At the DFT-LDA level, Li₃Cd [Fm-3m, #225] (+1.5% uniaxial strain along [111], other dimensions held) (remark: doubtful: the k-mesh, or the interpolation on it, may be too coarse) shows an electronic DOS in a window of about ±0.2 eV centered on the Fermi energy of 0.451 states/eV per atom and an average electron speed at the Fermi level of 7.691 10⁵ m/s.
According to r2SCAN meta-GGA, InGaZnO₄ (IGZO) [R3m, #160] (-1.5% uniaxial strain along [0001]) has a strain energy Es of 1.573 meV atom⁻¹ and a stress along the uniaxial loading direction (positive for tension) of -2.845 GPa.